According to GGA-PBEsol, Pt4AgTiCu4 (space group Pmmm) (-3% biaxial strain in the (100) plane) (remark: without LO-TO splitting) has a highest optical phonon frequency at Γ of 274 1/cm.